Q: What does r2SCAN+rVV10 with HSE06 band edges give for the Ag(111)/HoN(100) interface (remark: this method failed a lab check: a barrier's change between two metals on one substrate; 4f levels left out)?
A: The electron Schottky barrier is -0.0999 eV and the hole Schottky barrier is 0.929 eV.

Q: What does r2SCAN+rVV10 with HSE06 band edges give for the SmRh(100)/Bi<sub>2</sub>MgO<sub>6</sub>(100) interface, lattice match 2 (remark: this method failed a lab check: a barrier's change between two metals on one substrate; 4f levels left out)?
A: The electron Schottky barrier is -1.22 eV and the hole Schottky barrier is 2.29 eV.

Task: estimate the r2SCAN+rVV10 with HSE06 band edges result for the Ti(0001)/AlN(10-10) interface (remark: this method failed a lab check: a barrier's change between two metals on one substrate).
Answer: electron Schottky barrier 2.48 eV and hole Schottky barrier 3.17 eV

Task: estimate the r2SCAN+rVV10 with HSE06 band edges result for the CrSb(0001)/Ca<sub>2</sub>PI(0001) interface (remark: this method failed a lab check: a barrier's change between two metals on one substrate).
Answer: electron Schottky barrier 0.504 eV and hole Schottky barrier 1.82 eV

Task: estimate the r2SCAN+rVV10 with HSE06 band edges result for the Au(111)/AlSb(110) interface, lattice match 3 (remark: this method failed a lab check: a barrier's change between two metals on one substrate).
Answer: electron Schottky barrier 1.06 eV and hole Schottky barrier 0.493 eV
When Au on AlSb is measured, the Schottky barrier for electrons is 1.08 eV (n-type) and the Schottky barrier for holes is 0.54 eV (excess group-V element expected at interface).

Task: estimate the r2SCAN+rVV10 with HSE06 band edges result for Pm-3m FeNi3(110) on P3221 SiO2(10-10) (remark: this method failed a lab check: a barrier's change between two metals on one substrate).
Answer: electron Schottky barrier 3.68 eV and hole Schottky barrier 4.19 eV

Task: estimate the r2SCAN+rVV10 with HSE06 band edges result for P-6m2 WC(10-10) on R-3m BaGeF6(11-20) (remark: this method failed a lab check: a barrier's change between two metals on one substrate).
Answer: electron Schottky barrier 3.36 eV and hole Schottky barrier 5.19 eV

Task: estimate the r2SCAN+rVV10 with HSE06 band edges result for Sb(0001) on TiO2-ended BaTiO3(001) (cubic perovskite structure).
Answer: electron Schottky barrier 0.558 eV

Task: estimate the r2SCAN+rVV10 with HSE06 band edges result for the Zr<sub>3</sub>AlN(001)/PtP<sub>2</sub>(110) interface (remark: this method failed a lab check: a barrier's change between two metals on one substrate).
Answer: electron Schottky barrier 1.05 eV and hole Schottky barrier 0.708 eV

Task: estimate the r2SCAN+rVV10 with HSE06 band edges result for Fm-3m Ag(111) on Pnma MgB4(100) (remark: this method failed a lab check: a barrier's change between two metals on one substrate).
Answer: electron Schottky barrier 1.25 eV and hole Schottky barrier -0.578 eV

Task: estimate the r2SCAN+rVV10 with HSE06 band edges result for Fm-3m NiSi2(110) on I4/mmm Ba4As2O(001) (remark: this method failed a lab check: a barrier's change between two metals on one substrate).
Answer: electron Schottky barrier 0.806 eV and hole Schottky barrier 0.327 eV

Task: estimate the r2SCAN+rVV10 with HSE06 band edges result for the Zr(10-11)/InP(110) interface (remark: this method failed a lab check: a barrier's change between two metals on one substrate).
Answer: electron Schottky barrier 0.451 eV and hole Schottky barrier 0.931 eV

Q: What does r2SCAN+rVV10 with HSE06 band edges give for the Ti<sub>3</sub>Al(10-10)/Pb<sub>2</sub>O<sub>3</sub>(10-2) interface (remark: this method failed a lab check: a barrier's change between two metals on one substrate)?
A: The electron Schottky barrier is 0.188 eV and the hole Schottky barrier is 1.80 eV.

Task: estimate the r2SCAN+rVV10 with HSE06 band edges result for the Mg(0001)/La<sub>4</sub>Ti<sub>3</sub>O<sub>12</sub>(0001) interface (remark: this method failed a lab check: a barrier's change between two metals on one substrate).
Answer: electron Schottky barrier 0.329 eV and hole Schottky barrier 4.17 eV

Q: What does r2SCAN+rVV10 with HSE06 band edges give for the TiAl<sub>3</sub>(001)/AlInAs<sub>2</sub>(001) [zincblende (100)] interface (remark: this method failed a lab check: a barrier's change between two metals on one substrate)?
A: The electron Schottky barrier is 0.622 eV and the hole Schottky barrier is 0.776 eV.

Task: estimate the r2SCAN+rVV10 with HSE06 band edges result for P42/mnm TaO2(100) on I-42d SiO2(101) (remark: this method failed a lab check: a barrier's change between two metals on one substrate).
Answer: electron Schottky barrier 2.70 eV and hole Schottky barrier 5.12 eV